Simulation summary

compound, system, functional, remark, "core-level Ta 4f7/2 binding energy (from the Fermi level, calibrated to one measured line) [eV]"
"bare cubic TaN(100), distorted", "surface Ta atom (bonded to 5 N, and to Cl of the adsorbate; 0.7 Å below the adsorbate-free surface's top heavy atom) beside intact adsorbed SiMe3Cl, coverage 0.65 per nm²", r2SCAN ΔSCF on r2SCAN+rVV10 geometries, "its lab check passed, but had no case like this; the thin slab distorts; the surface is metastable, as it has a lower form; the slab is probably too thin, so it may be 0.4 eV off; its calibration, in a metal, may not carry over; at best metastable, as a reacted form is lower", 23.98